Calculated properties

Nb<sub>2</sub>VTiN<sub>4</sub> (P-3m1), neutral Nb-on-vanadium antisite, relative to the pure elements, supercell of 32 atoms by PBE (remark: doubtful: it includes the strain energy of another functional's geometry) => formation energy 0.3 eV